DFT results

SrZrSi2O7 (space group Cmcm) by r2SCAN => static dielectric constant ε0 9.7